First-principles data

[rVV10] P4SeS [P-1]: formation enthalpy = -0.03 eV per atom
[DFT (LDA)] Hf4AgSnN2 [P-6m2] (remark: doubtful: it includes the strain energy of another functional's geometry): formation enthalpy = -1.18 eV per atom
[TPSS] CsKTlTaSe4 [I222]: formation enthalpy = -0.97 eV per atom
[DFT (LDA)] Zr2C [P-3m1] (remark: doubtful: it includes the strain energy of another functional's geometry): formation enthalpy = -0.62 eV per atom
[SevenNet-0 (machine-learned potential)] La4Al2O [I4/mmm]: formation enthalpy = -1.03 eV per atom
[DFT (r2SCAN)] GaTaO4 [C2/m]: formation enthalpy = -2.68 eV per atom
[DFT (PBEsol)] Zr6Mn2FeRh3 [Cmmm] (remark: doubtful: it relaxed to a cell whose proportions differ from the given one's by over 8%): formation enthalpy = -0.50 eV per atom
[hybrid DFT (HSE06)] Cs2OsO2F4 [C2/m]: formation enthalpy = -2.09 eV per atom
[PET-OMAD-S+D3(BJ) (machine-learned potential)] In2GaAlN4 [R3m]: formation enthalpy = -0.50 eV per atom
[optB86b-vdW] Pd3TeSe5 [R3] (remark: doubtful: it includes the strain energy of another functional's geometry): formation enthalpy = -0.30 eV per atom
[DFT (r2SCAN)] Ca4Cu4SbAs3 [I4mm]: formation enthalpy = -0.82 eV per atom
[AM05] Rb2MoI4Br2 [I4/mmm]: formation enthalpy = -0.92 eV per atom
[DFT (PBEsol)] HfVW2 [F-43m]: formation enthalpy = 0.07 eV per atom
[DFT (r2SCAN)] YIn2GaN4 [P3m1]: formation enthalpy = -0.54 eV per atom
[hybrid DFT (HSE06)] CaZr2SeO8 [Cmmm]: formation enthalpy = -2.40 eV per atom
[DFT (LDA)] YNbSi [P4/nmm]: formation enthalpy = -0.68 eV per atom